DFT results

Within r2SCAN, Al<sub>8</sub>P<sub>5</sub>Bi<sub>3</sub> in Amm2 is found to have an electron effective mass of 0.30 m_0.
Within HSE06+D3(BJ), C2As2F12N2Te4 in P21/c (at 8 GPa) (remark: doubtful: the cell isn't fully relaxed) is found to have an electron effective mass of 0.75 m_0.
Measurements on Kr (solid, Fm-3m) find an electron mass of 0.5 m_e (from Wannier series of methyl iodide impurity, impurity absorption spectra). Kr in Fm-3m was studied in mBEEF, where its electron effective mass equals 0.54 m_0.
Within r2SCAN, Li<sub>2</sub>HgSiSe<sub>4</sub> in I-42m is found to have an electron effective mass of 0.19 m_0.
Within HSE06+D3(BJ), GeH<sub>3</sub>BrClF in Pnma (remark: doubtful) is found to have an electron effective mass of 2.17 m_0.
Within HSE06+D3, As<sub>2</sub>S<sub>2</sub>Se in R-3m (+1.5% (0001) biaxial strain) is found to have an electron effective mass of 0.18 m_0.
Ba2AlO3Br in P4/nmm was studied in r2SCAN, where its electron effective mass equals 0.69 m_0.
Within PBEsol, Al<sub>6</sub>Si<sub>5</sub> in R-3c is found to have an electron effective mass of 0.25 m_0.
BaK<sub>2</sub>GeSSe<sub>3</sub> in P1 (lattice fixed to that of BaAg<sub>2</sub>GeSSe<sub>3</sub>) was studied in PBEsol, where its electron effective mass equals 0.41 m_0.
Within AK13, BaSrScSbO<sub>6</sub> in R3 is found to have an electron effective mass of 0.58 m_0.
C<sub>4</sub>H<sub>20</sub>Cl<sub>6</sub>Ir<sub>2</sub>O<sub>6</sub> in P-1 (pressure: 2 GPa) was studied in rVV10 (remark: doubtful), where its electron effective mass equals 2.71 m_0.
Within r2SCAN, 2H-CuAlO<sub>2</sub> (uniaxial strain ∥ [11-20]: +2.4%, transverse dimensions constant) is found to have an electron effective mass of 0.71 m_0.
Within revTPSS, K<sub>4</sub>Cu<sub>2</sub>AsSb in Amm2 (uniaxially strained by -3% along [100]) is found to have an electron effective mass of 0.38 m_0.
Within r2SCAN+D3(BJ), C<sub>10</sub>H<sub>8</sub>I<sub>2</sub>N<sub>2</sub>Pt in C2/c (pressure: 1 GPa) (remark: doubtful) is found to have an electron effective mass of 2.59 m_0.
ordered CdS0.25Se0.25Te0.5 in P-4m2 was studied in WC, where its electron effective mass equals 0.05 m_0.
NaBaHgBi in F-43m (+1.5% biaxial strain in the (111) plane) was studied in HSE06 (remark: doubtful), where its electron effective mass equals 0.33 m_0.